Computed values

Formula; Case; Theory; Remark; Total energy relative to the ferroelectric orthorhombic phase (Pca21) [meV per formula unit]
Ti-doped antipolar orthorhombic Pbca Hf0.25Zr0.75O2 with 3.12% of the cation sites occupied by Ti; stress-free, one quasi-random Zr24Hf7TiO64 cell; r2SCAN+rVV10; not checked against measurements; -13.7
Pbcn-Hf0.5Zr0.5O2 containing 6.25 at.% Al (cation basis) and 3.12 at.% H (anion basis); stress-free, one quasi-random Hf15Zr15Al2O62H2 cell; GGA-PBEsol; not checked against measurements; 75.1
Al/V co-doped tetragonal HfO2 (P42/nmc) with 9.38% Al and 9.38% V on the cation sites; stress-free, one quasi-random Hf26Al3V3O64 cell; LDA; "the same calculation in r2SCAN+rVV10 missed its lab check; the tetragonal cell is distorted, and is tetragonal only on average"; -31.3
monoclinic (P21/c) HfO2 with Sr on 3.12% of the cation sites and W on 3.12% of the cation sites; stress-free, one quasi-random Hf30SrWO64 cell; r2SCAN+rVV10; not checked against measurements; -34.6
monoclinic P21/c Hf0.75Zr0.25O2 doped with 6.25% Si on the cation sites; stress-free, one quasi-random Hf23Zr7Si2O64 cell; GGA-PBEsol; not checked against measurements; -51.5
antipolar orthorhombic (Pbca) ZrO2 with Mg on 3.12% of the cation sites and Nb on 6.25% of the cation sites; stress-free, one quasi-random Zr29Nb2MgO64 cell; r2SCAN+rVV10; not checked against measurements; -12.8
tetragonal (P42/nmc) ZrO2 with Ge on 3.12% of the cation sites and Sn on 3.12% of the cation sites; stress-free, one quasi-random Zr30GeSnO64 cell; LDA; the same calculation in r2SCAN+rVV10 missed its lab check; -15.9
ZrO2:Sc,Cl (antipolar Pbca, Sc = 6.25% of cations, Cl = 3.12% of anions); stress-free, one quasi-random Zr30Sc2O62Cl2 cell; r²SCAN; not checked against measurements; -13.3